Calculated properties

bixbyite indium oxide (No. 206), N$_{O}$–N$_{O}$ complex, charge +1, spin 1/2, about C2 symmetry, nucleus: In with 4 O at 2.12 to 2.16 Å and 2 N at 2.22 Å, 2.22 Å from the atom with the most spin | r2SCAN on HSE06 geometries | quadrupole coupling eQVzz/h of ¹¹⁵In: -90.3 MHz | net spin on the atom (in its Voronoi cell): 0.017 electrons
InGaZnO4 (P2/m), F on O's site next to N on O's site, Ga and Zn ordered in rows, charge +1, spin 1/2, on the O site with 2 Ga and 2 Zn at a mean 2.03 Å and the O site with 3 In and 1 Zn at a mean 2.12 Å, about Cs symmetry, nucleus: In with 5 O at 2.10 to 2.20 Å and 1 F at 2.30 Å, 3.3 Å from the atom with the most spin | HSE06 | quadrupole coupling eQVzz/h of ¹¹⁵In: 183 MHz | field-gradient asymmetry η: 0.05 | net spin on the atom (in its Voronoi cell): -0.001 electrons | net s spin on the atom (in its PAW sphere): -0.001 electrons | net p spin on the atom (in its PAW sphere): -0.001 electrons